Simulation summary

When cubic NaAg₃Cl₄ (space group P-43m) is calculated with PET-OMat-S (machine-learned potential) (remark: without LO-TO splitting), the highest optical phonon frequency at Γ is 192 1/cm.